First-principles data

F2O2PY in P-4m2; optB88-vdW; formation energy -2.66 eV/atom
Au2HfSc in Fm-3m; LAK (remark: doubtful: it includes the strain energy of another functional's geometry); formation energy -0.53 eV/atom
AlAs4BGa2 in I-42m; r2SCAN+SOC (remark: doubtful: it includes the strain energy of another functional's geometry); formation energy -0.33 eV/atom
Sn3SrZn in I4mm; HSE (remark: doubtful: it includes the strain energy of another functional's geometry); formation energy -0.27 eV/atom
GePd3Si2 in P4/mmm; GGA-PBEsol; formation energy -0.37 eV/atom
CuPd2Sc in P4/mmm; HSE (remark: doubtful: it includes the strain energy of another functional's geometry); formation energy -0.84 eV/atom
Ag2LaP2Sr in P-3m1; GGA-PBEsol; formation energy -0.83 eV/atom
LaPtZn in P6_3/mmc; HSE; formation energy -0.96 eV/atom
Cu3AgBr4 in P-43m; MS0; formation energy -0.26 eV/atom
Ge2IrNi2Pt in P4mm; PET-OMat-S (machine-learned potential); formation energy -0.28 eV/atom
AlN2Ta2V in P4/nmm; GGA-PBEsol; formation energy -0.80 eV/atom
CuInTe2 in I-42d; LDA; formation energy -0.23 eV/atom; vs measured: formation enthalpy -107.1 kJ/mol